DFT results

The (Na_Zn + V_Zn) complex in zinc-blende ZnS (charge -1, atom: S with 1 S at 2.11 Å, 2 Zn at 2.40 Å and 1 Na at 2.61 Å, 2.0 Å from the defect) was studied in HSE06 ΔSCF on r2SCAN geometries (remark: such values missed their lab check, which had only other elements), where its S 2p core-level binding energy shift from the defect-free crystal equals 0.53 eV.
An ordered monolayer of the phosphonic acid C11H23O3P (R-PO(OH)2 → RPO3H* + ½ H2, R = undec-10-enyl) on clean aluminum (111) surface (4.15 molecules per nm², 2 per cell) was studied in r2SCAN+rVV10 on rev-vdW-DF2 geometries (remark: not checked against measurements), where its Φ_bare equals 4.15 eV.
A Pt atom (bonded to 1 O at 2.02 Å and 9 Pt at 2.62 to 3.04 Å; bonded to the added O; 2.3 Å into the electrode from the electrode's outer plane) at interstitial O (2.9 Å into the electrode from the electrode's outer plane) in a stack of Pt(111)/a-HfO2/Pt(111) was studied in PBEsol ΔSCF on r2SCAN geometries (remark: atoms' shifts narrowly missed their lab check; one small model of the interface; the stack has a lower, rebuilt form; includes a wider rearrangement of the stack), where its EB(Pt 4f, with defect) − EB(Pt 4f, same atom without defect) equals 0.45 eV, its initial-state Pt 4f binding energy shift relative to the same atom in the defect-free structure equals 0.33 eV and its final-state relaxation contribution to the Pt 4f BE shift vs. the same atom with no defect equals 0.12 eV.
Within harmonic transition-state theory on optB88-vdW//rev-vdW-DF2, the reaction Si(CH3)(OC(CH3)(CHC(CH3)(O)))* → acac* + SiCH3* on Pt(111) (acac: acetylacetonate) (remark: the same calculation in rev-vdW-DF2 missed its lab check on barriers) is found to have a log10 kf(200 °C) in s⁻¹ of 3.9, a log10 kf(300 °C) in s⁻¹ of 5.6, a log10 kf(400 °C) in s⁻¹ of 6.8 and a base-10 logarithm of the per-site reverse rate constant in s⁻¹ at 300 °C and unit coverages of 11.2.
O/Mo(110) (EtCp precoverage 2.3 nm⁻²) (1.75 nm² cell) was studied in rev-vdW-DF2, where its net Bader charge of the adsorbate equals -1.10 e, its ΔWF on adsorption equals 0.05 eV and its largest harmonic frequency of the adsorbed species equals 509 cm⁻¹.
the ligand-dissociation step TiO(CH3CH(CH3)O)2* -> TiO(CH3CH(CH3)O)* + CH3CH(CH3)O* on N/Ti-terminated TiN(100) was studied in r2SCAN+rVV10//rev-vdW-DF2 (remark: the same calculation in rev-vdW-DF2 missed its lab check), where its reaction barrier measured from the adsorbed reactant equals 1.98 eV.
Within LAK on r2SCAN geometries, an In atom (bonded to 6 O at 2.16 to 2.50 Å) in amorphous In-Ga-Zn-O (In:Ga:Zn = 1:2:1) (defect-free, quenched sample 7) (remark: such values missed their lab check, which had only other elements; a learned potential made the glass) is found to have a quadrupole coupling constant C_Q of ¹¹⁵In of 122 MHz.
Within rev-vdW-DF2 on r2SCAN+rVV10 geometries, one triplet O2 molecule in amorphous-phase ZrO2 (at one cell's lowest site, centred 1.36 Å from the nearest atom of the undisturbed glass, closest contact O to Zr 2.32 Å) (remark: not checked against measurements; a learned potential made the glass; bonds of the glass change; the search can miss sites where the gas takes an electron or reacts; the gas is partly an ion, which semilocal DFT favours; some of the gas's spin passes to the glass) is found to have an energy of solution from the gas phase (negative if energetically favourable) of 0.91 eV.
Within transition-state theory on RPBE//r2SCAN+rVV10, the reaction B-N-H* + BCl3 → B-N-BCl2* + HCl (next cycle's ligand exchange; following N-H* + BCl3 → N-BCl2* + HCl and then N-BCl2* + NH3 → N-BCl(NH2)* + HCl and then N-BCl(NH2)* + NH3 → N-B(NH2)2* + HCl; the grafted B is bonded to one NH of the surface) on β-Si3N4(0001) (NH2: 6.0/nm², NH: 6.0/nm²) (1.50 nm² cell) (remark: r2SCAN+rVV10 missed its lab check on barriers) is found to have a decadic logarithm of the unimolecular rate constant (s⁻¹) for reaction of the adsorbed complex at 100 °C of 9.5, a decadic logarithm of the unimolecular rate constant (s⁻¹) for reaction of the adsorbed complex at 200 °C of 10.2, a decadic logarithm of the unimolecular rate constant (s⁻¹) for reaction of the adsorbed complex at 300 °C of 10.6 and a decadic logarithm of the unimolecular rate constant (s⁻¹) for reaction of the adsorbed complex at 400 °C of 11.0.
Within HSE06, the (B_Si + H_i) complex in hafnon (hafnium orthosilicate) (charge -1, spin 1/2, about C1 symmetry, nucleus: B with 3 O at 1.44 to 1.48 Å, part of the defect and with the most spin) (remark: this charge is never the stable one) is found to have a ¹¹B quadrupolar coupling constant CQ of -0.54 MHz, an electric field gradient asymmetry parameter of 0.23, a ∫(ρ↑ − ρ↓) dV over the atom's Voronoi cell of 0.435 electrons, a s-orbital spin population in the atom's PAW sphere of 0.050 electrons and a Np↑ − Np↓ in the atom's PAW sphere of 0.194 electrons.
Within HISS, a Si dangling bond backed by two Si and one O, with the dangling-bond Si swapped for B, near the HfSiO4 interface on Si(001) (0.7 Å into the Si from interface 1, the upper (001) face of Si against HfSiO4) (remark: one site in one model; a metastable level in HSE06; a nearby site is lower; a lower state of another sort isn't counted; includes a wider rearrangement of the stack; the carrier is trapped on other atoms nearby; the same calculation in HSE06 missed its lab check) is found to have a (+1/0) charge transition level above the Si VBM of 0.91 eV.
Within PW6B95-D3(BJ)//ωB97X-D3(BJ), the gas-phase reaction Al(CH3CH(CH3)O)(CH3)2 + Si(NH2)(OSiH3)3 → Al(CH3CH(CH3)O)(CH3)(NH2) + Si(CH3)(OSiH3)3 (second reactant: a molecular model of an amino group on oxide; surface modeled: silicon oxynitride) (remark: not checked against measurements) is found to have a ΔH_rxn at 298 K of -33.3 kJ/mol.
A Ru_Si center in RhSi (rhodium monosilicide) in Pnma, #62 (rich limits set by the pure elements or spontaneous vacancies, ignoring other compounds) was studied in r2SCAN (remark: not checked against measurements), where its dissolution energy of Ru from bulk Ru (Rh-rich) equals 2.26 eV and its dissolution energy of Ru from bulk Ru (Si-rich) equals 3.96 eV.
W on Ga's site with added H near the interface of amorphous Al2O3 on β-Ga2O3(-201) (0.3 Å into the β-Ga2O3 from interface 1) was studied in HSE06 (remark: one site in one model; the passivant doesn't stay bonded at the defect; not checked against measurements), where its passivation reaction energy (negative if exothermic) exchanging atoms with H2 molecules (Fermi level at mid-gap of β-Ga2O3) equals -0.88 eV.
A Sb_N center in AlN (aluminium nitride) (net spin 1 μB at charge +5 and 0 μB at charge +4, in a metastable form at charge +4) was studied in DD-r2SCAN (remark: one charge is never the lowest (negative U); the spin is unsure; an unsure charge correction), where its transition level ε(5+/4+) measured from the VBM equals 1.27 eV and its transition level ε(5+/4+) measured down from the CBM equals 5.37 eV.
near-interfacial In_i defect in an a-Al2O3/a-InGaZn4O7 stack (1.6 Å into the amorphous InGaZn4O7 from interface 2, bonded to 5 O at charge +3, bonded to 4 O + 1 Zn at charge +1) was studied in r2SCAN (remark: one site in one model; one charge is only metastable; the glass itself may hold the carrier; includes a wider rearrangement of the stack; the defect moves or rebonds away from this site; not converged with the cell's size; the same calculation in HSE06 missed its lab check), where its trap energy ET − EV for the +2/+1 transition, with respect to the a-InGaZn4O7 valence band equals 1.37 eV.
Within LAK on r2SCAN geometries, a Ga atom (bonded to 4 O; 2.64 Å from the defect) at interstitial H (charge +1; as a hydroxyl; nearest metals Zn at 2.4 Å, Ga at 2.5 Å, Zn at 2.6 Å, Ga at 2.6 Å and Zn at 2.8 Å) in non-crystalline Ga-Zn oxide of metal composition Ga:Zn = 1:5 (remark: such values missed their lab check; a learned potential made the glass; the sign means little, as η is near 1) is found to have a C_Q (e²qQ/h) of ⁷¹Ga of -4.5 MHz.
Within harmonic transition-state theory on optB88-vdW//rev-vdW-DF2, the reaction AlI3* → AlI2* + I* on Al/Sc-terminated Al3Sc(111) precovered with 2.5 Me-amd per nm² (2.03 nm² cell, Me-amd: N,N'-dimethylacetamidinate) (remark: the same calculation in rev-vdW-DF2 missed its lab check on clean surfaces' barriers; may be too fast, as any rise to the separated fragments isn't counted) is found to have a log₁₀ of the reaction probability per gas-surface collision at 300 °C, without blocking by the layer of 0.0.
Within r2SCAN+rVV10, wurtzite-structure GaN containing 8.33 at.% magnesium and 8.33 at.% silicon relative to total cations ((0001) film at +2% biaxial strain, one quasi-random Ga40Mg4Si4N48 cell, lowest unconstrained path found for polarization reversal in 48 formula units) is found to have a volume per cation at the transition state of 23.42 Å^3, a c/a ratio at the saddle point of 1.601 and a computed electronic band gap (at the transition state) of 2.03 eV.
polar o-ZrO2 co-doped on the cation sublattice with Y (6.25%) and Nb (6.25%) (clamped to the polar phase's (001) plane at +2% biaxial strain, in its own lowest orientation, one quasi-random Zr28Y2Nb2O64 cell) was studied in r2SCAN+rVV10 (remark: not checked against measurements), where its ΔE relative to the polar Pca2_1 film equals -10.7 meV per formula unit.
CH2OH adsorbed on Si-terminated HfSi(210) (axes b < c < a) was studied in optB88-vdW//rev-vdW-DF2 (remark: the same calculation in rev-vdW-DF2 missed its lab check), where its E_form (ref. CH4(g), H2O(g), H2(g)) equals 0.90 eV.
Within HSE06, the (Be_Si + F_C) complex in 4H-carborundum (4H polytype, charge 0, spin 1/2, on the hexagonal site of Si and the quasi-cubic site of C, about C1 symmetry, nucleus: C with 4 Si at 1.88 to 1.89 Å, 4.6 Å from the atom with the most spin) (remark: this charge is never the stable one) is found to have a ¹³C hyperfine tensor eigenvalue with the smallest absolute value of 16.1 MHz, a ¹³C hyperfine principal value A2 (intermediate in magnitude) of 16.2 MHz, an A(¹³C) principal value (largest in magnitude) of 20.1 MHz and a core spin-polarisation contribution to the ¹³C Fermi contact term of -1.01 MHz.
Within HSE06 ΔSCF on r2SCAN geometries, a Ga atom (neighbours O at 1.83, 1.88, 1.89 and 1.89 Å; nearest metal Ga at 3.10 Å; 1.94 Å from the defect) at an O vacancy (charge +2; the missing O was bonded to 2 In and 1 Ga; nearest metals Ga at 1.9 Å, In at 2.5 Å, In at 2.8 Å, In at 3.2 Å and In at 3.6 Å) in amorphous In-Ga oxide (In:Ga = 2:1) (remark: not checked against measurements; a learned potential made the glass; includes a lasting rearrangement of the glass; without the cell's charged background, about 0.2 eV higher per unit of positive charge) is found to have a Ga 2p chemical shift in binding energy, referenced to the average of all Ga sites in the defect-free film of 0.17 eV.
SiH4 on the Si-terminated (110) surface of Mo3Si precovered with 7.4 Br/nm² (1.35 nm² cell) was studied in optB88-vdW//rev-vdW-DF2 (remark: a rough estimate, and no saddle), where its E_barrier for adlayer penetration, from the gas phase equals 0.69 eV.
Within r2SCAN+rVV10, the removal of one surface atom as CF(g) on diamond(100)-(2×1), with one H on each dimer atom, after replacing 15.8 H per nm² by F (1.01 nm² cell) (remark: not checked against measurements; an upper bound) is found to have a lowest removal energy found among the sites, with any ligands supplied by the surface of 8.60 eV.
A substitutional Bi impurity at the Al site in ordered Ga₀.₈₇₅Al₀.₁₂₅As in F-43m (alloy with an ordered atomic arrangement) was studied in DD-RSH-CAM (remark: a further charge may be stable), where its most positive stable charge equals 2 e and its lowest stable charge state equals 0.00 e.
Within HSE06, the (Sc_Hf + W_Hf) complex in m-hafnium dioxide (in its lowest form at each charge) (remark: not checked against measurements) is found to have a transition level ε(1+/0) measured from the VBM of 3.04 eV, a ∂(ε(+1/0) − E_VBM)/∂P of 5 meV/GPa and a d(EC − ET)/dp, +1/0 level of -5 meV/GPa.
CH3 on Si(111) whose top Si atoms each carry one H (coverage 0.87 per nm², intact) was studied in HSE06-D3//r2SCAN+rVV10 (remark: not checked against measurements; at best metastable, as a reacted form is lower in r2SCAN+rVV10; a bond of the surface opens), where its electronic adsorption energy ΔE_ads, exothermic negative equals -0.62 eV.
single Re adatom on a free-standing pristine 1T-SnS2 monolayer was studied in rev-vdW-DF2 on r2SCAN+rVV10 geometries (remark: the same calculation in r2SCAN+rVV10 missed its lab check; a lower state that displaces an atom of the sheet isn't counted), where its binding strength at the deepest site, measured from the isolated atom (positive if bound) equals 6.08 eV.
Within r2SCAN+rVV10, the short-circuited W(110)/Pca2_1-Hf0.5Zr0.5O2(001)/W(110) heterostructure (8 cation planes thick, ordered alloy, bcc W strained to fit the film, abrupt single-domain model, polarization counted from cubic fluorite, with V in place of all the outermost cations and 1/2 O added for each outermost cation at its top interface, polarized toward the top interface) (remark: not checked against measurements) is found to have a P⊥ (E = 0, mid-film structure, vs. cubic fluorite) of 62.0 μC/cm2, an out-of-plane strain ε33 at the film's midplane (reference: bulk at the same in-plane lattice) of -0.4 % and a bulk ⟨Δz⟩ (mean out-of-plane polar cation–anion offset) of 0.29 Å.
A vacancy of O next to a vacancy of O in HfZrO4 in Pc (on the O site with 2 Hf + 2 Zr neighbours at a mean 2.19 Å and the O site with 2 Hf + 2 Zr neighbours at a mean 2.19 Å, net spin 0 μB at charge 0 and 1 μB at charge -1, in a metastable form at charge 0) was studied in HISS (remark: one charge is never the lowest (negative U); such barriers missed their lab check, and real ones can be far lower), where its Marcus barrier for electron capture in charge state 0 equals 0.00 eV.
A Zn atom (bonded to 4 O; 3.95 Å from the defect) at an O vacancy (charge +2; the missing O was bonded to 1 In, 1 Ga and 2 Zn; nearest metals Zn at 2.1 Å, Zn at 2.3 Å, In at 2.4 Å, Ga at 2.4 Å and Zn at 3.3 Å) in amorphous In-Ga-Zn-O (In:Ga:Zn = 2:1:3) was studied in HSE06 on r2SCAN geometries (remark: such values missed their lab check; a learned potential made the glass), where its ⁶⁷Zn C_Q equals 21.5 MHz.